Crystal, Case, Functional, Remark, "Surface excess stress per side of the slab, parallel to the 7.17 Å cell axis (negative if compressive) [N/m]", Excess in-plane normal force per unit width per face perpendicular to the 7.17 Å cell edge (positive in tension) [N/m], Magnitude of the excess shear stress per face along the 7.17 Å cell edge [N/m]
"freestanding (111)-oriented ZrO2 thin film 2 cation layers thick, cut from the ferroelectric orthorhombic Pca2_1 phase", "polar axis ∥ c, 4 (O → 2 F)/46 Å² on each face, +/− faces defined by as-cut P", r²SCAN+rVV10, "not checked against measurements; the film left that phase as it relaxed, and what it became depends on the search; the phase may yet survive in DFT", 0.24, 0.31, 0.56